Simulation summary

Ga<sub>3</sub>Pt<sub>4</sub>Ba<sub>2</sub>Ge (P-4m2)
functional: r2SCAN
permittivity at 633 nm (ε1): -11
permittivity at 633 nm (ε2): 16